Calculated properties

## HfFeRbS₃ [P-1, #2]
r2SCAN results
occupied S 3p band center relative to the valence band maximum: -3.95 eV

## NpKCl₆ [R-3, #148]
r²SCAN+rVV10 results
occupied Cl 3p band center relative to the valence band maximum: -2.03 eV